{"formula": "Cu7O8", "sg": "Immm, #71", "xc": "r²SCAN", "volume magnetization μ0M [T]": 0.09, "absolute value of the spin polarization at EF [%]": 8}
{"formula": "CoP2O7", "sg": "P21", "case": "element: Li", "xc": "derived from the filling of voids (a learned potential's choice of filling)", "gravimetric capacity when filled with Li [mAh/g]": 112}